GeC<sub>7</sub> [Cm, no. 8]
functional: LDA
mean electron effective mass: 0.41 electron masses

CdNb<sub>2</sub>O<sub>6</sub> [C2/m, no. 12]
functional: r²SCAN
remark: doubtful
mean electron effective mass: 1.49 electron masses

Bi<sub>2</sub>Te<sub>3</sub> [R3m, no. 160], 2D sheet, 1L
functional: LDA
mean electron effective mass: 0.08 electron masses

KGaSe<sub>2</sub> [C2/c, no. 15]
functional: HSE
mean electron effective mass: 0.26 electron masses

Bi<sub>3</sub>SbS<sub>2</sub>Se<sub>4</sub> [Pm, no. 6]
functional: rVV10
mean electron effective mass: 0.18 electron masses

Th<sub>2</sub>S<sub>2</sub>SeH<sub>2</sub> [R-3m, no. 166]
functional: optB86b-vdW
mean electron effective mass: 0.73 electron masses

CaBiO<sub>2</sub>I [Cmcm, no. 63]
functional: r²SCAN
mean electron effective mass: 0.61 electron masses

Cd<sub>3</sub>Zn<sub>3</sub>TeS<sub>3</sub>Se<sub>2</sub> [Cm, no. 8]
functional: r²SCAN
mean electron effective mass: 0.13 electron masses

Mg<sub>3</sub>Zn<sub>2</sub>SSe<sub>4</sub> [C2, no. 5]
functional: GGA-PBEsol
mean electron effective mass: 0.16 electron masses

BaCaTe2 [R-3m]
functional: r²SCAN
mean electron effective mass: 0.38 electron masses

WMoS<sub>2</sub>Se<sub>2</sub> [Pmc2<sub>1</sub>, no. 26], 2D sheet, 1L
functional: LDA
mean electron effective mass: 0.41 electron masses

ZrBrClI<sub>2</sub> [C2, no. 5]
functional: r2SCAN+D3(BJ)
remark: doubtful
mean electron effective mass: 2.48 electron masses

Li<sub>3</sub>AgF<sub>4</sub> [Pm-3m, no. 221]
functional: r²SCAN
mean electron effective mass: 0.59 electron masses

Rb<sub>2</sub>Ag<sub>2</sub>HfTe<sub>4</sub> [C222, no. 21]
functional: TASK
mean electron effective mass: 0.61 electron masses

MgHgS<sub>2</sub> [Pmn2<sub>1</sub>, no. 31]
functional: mBEEF
mean electron effective mass: 0.23 electron masses

MgHg<sub>2</sub>Zn<sub>2</sub>Te<sub>5</sub> [R3m, no. 160]
functional: GGA-PBEsol
remark: doubtful: the gap is so narrow that the bands may be inverted
mean electron effective mass: 0.03 electron masses